Calculated properties

* CHC(CH)OH* dissociation into CHCOH* and CH* on Ni(111): rev-vdW-DF2 (remark: this method missed its lab check; the barrier may be too low, as DFT didn't follow the whole path) energy barrier for the surface reaction from the adsorbed initial state 0.75 eV
* splitting of chemisorbed HCl into chlorine and hydrogen adatoms on Mo(321) pre-covered by chlorine at 9.0 atoms/nm², 1.11 nm² cell: r²SCAN+rVV10//rev-vdW-DF2 (remark: the same calculation in rev-vdW-DF2 missed its lab check on clean surfaces' barriers; the layer rearranges into a higher form than its reference, and a lower one may exist; the saddle is mainly another motion than the bond's breaking) energy barrier for the surface reaction from the adsorbed initial state 0.55 eV, reverse E_a relative to isolated adsorbed products 1.99 eV, E_TS relative to the gas-phase reactant 0.32 eV
* decomposition of adsorbed Mo(N(CH₃)₂)(NH₃) to adsorbed Mo(NH₃) and N(CH₃)₂ on the (001) surface of β-Mo₂N terminated by molybdenum and nitrogen: r²SCAN+rVV10//rev-vdW-DF2 (remark: the same calculation in rev-vdW-DF2 missed its lab check) energy barrier for the surface reaction from the adsorbed initial state 0.87 eV
* surface reaction AlH(CH₃)Cl_ads → AlHCl_ads + CH₃_ads on Al₃Ti(110), Al termination: optB88-vdW//rev-vdW-DF2 (remark: the same calculation in rev-vdW-DF2 missed its lab check; the saddle is mainly another motion than the bond's breaking) energy barrier for the surface reaction from the adsorbed initial state 0.56 eV, E_TS relative to the gas-phase reactant -1.20 eV
* reaction Ti(CH3CH(CH3)O)4* → Ti(CH3CH(CH3)O)3* + CH3CH(CH3)O* on Al-terminated γ-TiAl(110): rev-vdW-DF2 (remark: this method missed its lab check) energy barrier for the surface reaction from the adsorbed initial state 0.83 eV, E_TS relative to the gas-phase reactant -2.45 eV
* the reaction CNH2* → NH2* + C* on N-terminated ε-TaN(10-11): optB88-vdW//rev-vdW-DF2 (remark: the same calculation in rev-vdW-DF2 missed its lab check) energy barrier for the surface reaction from the adsorbed initial state 1.07 eV
* SiF(a) → F(a) + Si(a) dissociation step on the Ir(211) facet: RPBE//rev-vdW-DF2 energy barrier for the surface reaction from the adsorbed initial state 1.95 eV
* O-loss step HCHO* → CH₂* + O* on the ScSi(010) slab (Sc/Si-terminated, bulk cell edges c < a < b): RPBE//rev-vdW-DF2 energy barrier for the surface reaction from the adsorbed initial state 1.26 eV, E_TS relative to the gas-phase reactant -0.36 eV
* reaction Al(Cp)* → Al* + (Cp)* on Al-terminated RuAl(100): optB88-vdW//rev-vdW-DF2 (remark: the same calculation in rev-vdW-DF2 missed its lab check; DFT didn't follow the whole path) energy barrier for the surface reaction from the adsorbed initial state 0.31 eV, E_TS relative to the gas-phase reactant -0.60 eV
* surface reaction SiHCl₃_ads → SiCl₃_ads + H_ads on single-crystal Rh(211): optB88-vdW//rev-vdW-DF2 (remark: the same calculation in rev-vdW-DF2 missed its lab check; it probably has a faster way to split; further bonds break past the saddle) energy barrier for the surface reaction from the adsorbed initial state 0.12 eV, E_TS relative to the gas-phase reactant -0.85 eV
* elementary step cyclo[CH(SiI₃)CHCHCHCH]_ads → cyclo[CH(SiI₂)CHCHCHCH]_ads + I_ads at the Si-terminated Mo₃Si(110) surface: r²SCAN+rVV10//rev-vdW-DF2 (remark: the same calculation in rev-vdW-DF2 missed its lab check) energy barrier for the surface reaction from the adsorbed initial state 0.41 eV, E_TS relative to the gas-phase reactant -1.90 eV
* CH₂C(CH)CCH* → CH₂C(C)CCH* + H* on Ru/Si-terminated RuSi(110) with the CsCl structure: r²SCAN+rVV10//rev-vdW-DF2 (remark: the same calculation in rev-vdW-DF2 missed its lab check; the surface itself rearranges) energy barrier for the surface reaction from the adsorbed initial state 1.08 eV
* cleavage of hydrogen from surface-bound CH₃CH₂CHC, with CH₃CHCHC and H both staying adsorbed, on C54-TiSi₂(111) terminated by silicon: r²SCAN+rVV10//rev-vdW-DF2 (remark: the same calculation in rev-vdW-DF2 missed its lab check) energy barrier for the surface reaction from the adsorbed initial state 1.08 eV
* C₂H₆* → 2 CH₃* on Si-terminated CoSi₂(111): r²SCAN+rVV10//rev-vdW-DF2 (remark: the same calculation in rev-vdW-DF2 missed its lab check; only an estimate, as no saddle converged) energy barrier for the surface reaction from the adsorbed initial state 2.41 eV, E_TS relative to the gas-phase reactant 2.20 eV
* the reaction Ru(EtCp)(dmpd)* → Ru(CH3C(CH)CHC(CH2)CH3)(EtCp)* + H* on Ru(0001) precovered with 3.8 NH per nm², 1.59 nm² cell, dmpd: 2,4-dimethylpentadienyl: r²SCAN+rVV10//rev-vdW-DF2 (remark: the same calculation in rev-vdW-DF2 missed its lab check on clean surfaces' barriers) energy barrier for the surface reaction from the adsorbed initial state 0.57 eV, change in transition-state energy from the clean surface, with both energies relative to the gas 0.92 eV
* C₂H₄_ad → 2 CH₂_ad on W(110): RPBE//rev-vdW-DF2 energy barrier for the surface reaction from the adsorbed initial state 0.84 eV, E_TS relative to the gas-phase reactant -0.21 eV